Simulation summary

At the r²SCAN level, FeNiP$_6$ (C2/m, monoclinic) shows a 46 component of the elastic stiffness tensor in Voigt notation of 0.1 GPa.
According to r²SCAN, V$_2$Pd$_4$Au$_3$ (C2/m, monoclinic) has a 11 component of the elastic stiffness tensor in Voigt notation of 278 GPa, a 12 component of the elastic stiffness tensor in Voigt notation of 107 GPa, a 13 component of the elastic stiffness tensor in Voigt notation of 128 GPa, a 22 component of the elastic stiffness tensor in Voigt notation of 234 GPa, a 23 component of the elastic stiffness tensor in Voigt notation of 131 GPa and a 33 component of the elastic stiffness tensor in Voigt notation of 230 GPa.
According to r2SCAN+rVV10, C$_{13}$H$_{18}$Cl$_2$FeN$_4$O (P1, triclinic) has a 45 component of the elastic stiffness tensor in Voigt notation of -2.2 GPa, a 46 component of the elastic stiffness tensor in Voigt notation of -1.5 GPa and a 56 component of the elastic stiffness tensor in Voigt notation of -1.5 GPa.
According to r²SCAN, NdMgGa (P$\bar{6}$2m, hexagonal) has a 11 component of the elastic stiffness tensor in Voigt notation of 106 GPa, a 12 component of the elastic stiffness tensor in Voigt notation of 29.2 GPa, a 13 component of the elastic stiffness tensor in Voigt notation of 39.5 GPa, a 33 component of the elastic stiffness tensor in Voigt notation of 104 GPa and a 44 component of the elastic stiffness tensor in Voigt notation of 59.9 GPa.